orthorhombic La2TiAu4O2 (Cmcm, #63) | DFT-r2SCAN | E_form: -1.60 eV atom⁻¹
monoclinic Sr2IrSiSe6 (P21, #4) | DFT-r2SCAN | E_form: -1.17 eV atom⁻¹
monoclinic Ge2WO7 (P21/c, #14) | r2SCAN+rVV10 | E_form: -2.02 eV atom⁻¹
tetragonal SiTe2 (silicon ditelluride) (I-42d, #122) | DFT-r2SCAN | E_form: -0.10 eV atom⁻¹
Li2Ti2VN5 (Cm) | DFT-r2SCAN | E_form: -1.33 eV atom⁻¹
hexagonal Ca3MnN3 (P63/m, #176) | DFT-r2SCAN | E_form: -1.02 eV atom⁻¹
trigonal Sc3O4 (P321, #150) | DFT-r2SCAN | E_form: -3.59 eV atom⁻¹
Cu2MnHfS4 (Pmn21) | r2SCAN+rVV10 | E_form: -1.03 eV atom⁻¹
Al2WO5 (P-1) | DFT-r2SCAN | E_form: -2.79 eV atom⁻¹
hexagonal MgMoN2 (P63/mmc, #194) | DFT-r2SCAN | E_form: -1.07 eV atom⁻¹
monoclinic In2SnO4 (P21/c, #14) | r2SCAN+rVV10 | E_form: -1.62 eV atom⁻¹
orthorhombic LuCo2Tl (Pmma, #51) | DFT-r2SCAN | E_form: -0.14 eV atom⁻¹